Computed values

According to PBEsol at r2SCAN's lattice, the complex formed by H in an interstitial position and a Si-site vacancy in 4H-SiC (4H polytype, charge -1, C3v symmetry) (remark: the ground state's spin is unsure) has a H–C bond length at the defect of 1.111 Å.